First-principles data

gaseous Ta(NtBu)Br, name: bromo(tert-butylimido)tantalum; ωB97M-V//ωB97X-D3(BJ) (remark: a ground state's spin is unsure; spin-contaminated); ground-state spin multiplicity: 1
dimerized Si(100) (2×1) with one Si-H bond on every dimer atom vs. a-SiO2 with [OH] = 4.1 nm⁻², initial uptake of (2,4-dimethylpentadienyl)(ethylcyclopentadienyl)ruthenium with no inhibitor, precursor pressure of 10 Pa; transition-state theory on HSE06-D3(BJ)//r²SCAN+rVV10 (no better than guessing on published processes) (remark: r2SCAN+rVV10 missed its lab check on sticking probabilities; first steps on ideal surfaces, not a film's selectivity; one patch of a glass that a learned potential made; the limits are for a further step that takes 1 s or no time; the slab has a lower form; this approach missed its lab check on selectivity; uptake on SiO2 is rough); lower limit of log10 of the uptake rate on H-terminated Si over that on SiO2 (150 °C): -16.0; upper limit of log10 of the uptake rate on H-terminated Si over that on SiO2 (150 °C): -8.0
Al(CH3CH(CH2)CH3)2(CH3O) adsorbed on Al-terminated Al3Ta(110); rev-vdW-DF2 (remark: this method missed its lab check; a bond is so stretched that an adsorbate may be little more than its pieces; some starts fell apart, so it may be short-lived); adsorption energy (negative if bound): -2.35 eV; formation energy (against Al(s), CH4(g), H2O(g) and H2(g)): 3.19 eV
amorphous SiO2 with a surface OH density of 4.1 nm⁻², etch step (*O)3SiF + HF(g) + iPrOH(g) → (*O)2SiF2 + *OH + CH3(CH(CH3)(OH))(g) (HF breaking the Si-O back bond, with iPrOH as the proton's relay), cleavage of the 1.61 Å bond of the Si initially coordinated by F at 1.58 Å and O at 1.60, 1.61 and 1.63 Å, cell area 1.45 nm²; r²SCAN+rVV10 (remark: one patch of a glass that a learned potential made; one site of one small amorphous model; the reference surface relaxed to a lower form; the surface is metastable, as it has a lower form); zero-point correction to the activation barrier (from the adsorbed state): 0.02 eV; zero-point correction to the transition-state energy (relative to the separated reactants): 0.15 eV; zero-point correction to the co-adsorption energy of both molecules before reaction: 0.13 eV; zero-point correction to the reaction energy (from the separated reactants to the separated products): 0.08 eV
ZrO2(-111) (monoclinic, clean surface), Cl atom (in ClH2Si; bonded to Si, and to Zr of the surface) of reacted SiH2Cl2 (split into ClH2Si (on O and Zr) and Cl (on Zr)), θ = 0.75 nm⁻²; r²SCAN+rVV10 (remark: other products may be lower); bond length Cl-Si: 2.13 Å; bond length Cl-Zr (to the surface): 2.91 Å; height above the adsorbate-free surface's top heavy atom: 2.0 Å
W(NtBu)2(NMe2)2 adsorbed on Si0.5Ge0.5(100)-(2×1), with one H on each dimer atom, undissociated, 0.41 molecules/nm²; rev-vdW-DF2//r²SCAN+rVV10 (remark: not checked against measurements; one random arrangement of the alloy); adsorption energy (negative if bound): -0.63 eV
3C-SiC (F-43m) containing 1.5×10²¹ cm⁻³ of substitutional Sb_C (3.12% of the C sublattice), neutral dopants arranged periodically, fixed undoped r2SCAN cell, without spin-orbit interaction; r²SCAN (remark: not checked against measurements); band velocity relative to the undoped band's (corrected for the array's band folding, at the Fermi surface): 1.01; spectral weight kept by the unfolded band (at the Fermi surface): 77 %; share of the band on Sb (at the Fermi surface): 5.7 %; share of the band on the replaced atom before doping (at the Fermi surface): 0.9 %
B–Au pair (neutral atoms, isolated), head-on approach along the lowest potential curve found, at the stated c.m. energy; scalar-relativistic r²SCAN (remark: not checked against measurements); distance of closest approach (at 1 eV): 1.420 Å; distance of closest approach (at 3 eV): 1.363 Å; distance of closest approach (at 10 eV): 1.236 Å; distance of closest approach (at 30 eV): 1.060 Å; distance of closest approach (at 100 eV): 0.838 Å; distance of closest approach (at 300 eV): 0.634 Å
amorphous multicomponent oxide with In, Ga and Zn cations in a mole ratio of 4:1:1, O atom (bonded to 4 In; 2.42 Å from the defect) at an O vacancy holding one H (charge +1; as H on metal; the missing O was bonded to 4 In; nearest metals In at 2.0 Å, In at 2.3 Å, In at 2.6 Å, In at 2.6 Å and In at 3.5 Å); r²SCAN (remark: such values missed their lab check; a learned potential made the glass); quadrupole coupling C_Q of ¹⁷O: -1.53 MHz; field-gradient asymmetry η: 0.56
atomistic model 3 of SiO2 on the basal planes of 4H-SiC, C atom (bonded to 4 Si at 1.83 to 2.06 Å; 1.8 Å from the defect's centre; 1.1 Å into the 4H-SiC from the interface at the Si face (0001) of 4H-SiC) at a Si dangling bond (backed by three C) (charge +1; 1.0 Å into the 4H-SiC from the interface at the Si face (0001) of 4H-SiC) in a stack; PBEsol ΔSCF on HSE06 geometries (remark: atoms' shifts narrowly missed their lab check; one small model of the interface); core-level C 1s binding-energy shift (relative to the same atom without the defect): 0.90 eV; initial-state part of the C 1s shift (relative to the same atom without the defect): 1.03 eV; final-state (screening) part of the C 1s shift (relative to the same atom without the defect): -0.13 eV
dissociative attachment process e + RhCl2(OH) → Cl + RhCl(OH)⁻ in the gas phase; r²SCAN-D4//ωB97X-D3(BJ) (remark: not checked against measurements; a ground state's spin is unsure); thermochemical threshold energy at 0 K: 0.17 eV
disordered RuO2/Ru(0001) with 3.8 OH nm⁻², a stand-in for ruthenium's native oxide, reaction SiMe2(NMe2)2 → SiMe2(NMe2)* + NMe2* (SiMe2(NMe2)2 = bis(dimethylamino)dimethylsilane), simulation cell cross-section 1.57 nm²; r²SCAN+rVV10 (remark: not checked against measurements; one patch of a glass that a learned potential made); reaction energy (from the separated reactants to the adsorbed products, with the surface annealed): -2.29 eV
interstitial O2 in a-InGaZnO4, next to a void, where at charge 0 it settles as triplet-state O2, both O atoms lacking metal bonds, Fermi level at the bottom of the conduction band, O2 gas as the reference state; r²SCAN (remark: a learned potential made the glass; not checked against measurements, and a related check on crystals missed; without dispersion; one site in one model); formation energy (charge 0): -0.05 eV
isolated Ta atom on defective free-standing ML 1T-HfSe2 (one V_Se, upper Se sublayer); rev-vdW-DF2 on r²SCAN+rVV10 geometries (remark: not checked against measurements; may not be converged); barrier to pass through the sheet from where it lands (from above): 1.23 eV; barrier to pass through the sheet from where it lands (from below): 1.62 eV
gas-phase dissociative ionization e⁻ + TeHMe → TeMe + H⁺ + 2 e⁻; PBE0-D3(BJ)//ωB97X-D3(BJ) (remark: not checked against measurements); thermochemical threshold energy at 0 K: 16.26 eV
bare GaP(110), reaction Si (adatom) + Ga (top layer) → Si (top layer) + Ga (adatom) (an adatom's exchange into the top layer), periodic surface cell, 1.25 nm²; rev-vdW-DF2//r²SCAN+rVV10 (remark: not checked against measurements); reaction energy: -1.09 eV